DFT results

low-density a-InGaZnO4 model with ρ = 5.53 g·cm⁻³, O atom (bonded to 1 In and 2 Ga at 1.88 to 2.04 Å), defect-free quenched configuration #6 | HSE06 on r²SCAN geometries (remark: such values missed their lab check; a learned potential made the glass) | quadrupole coupling C_Q of ¹⁷O 6.51 MHz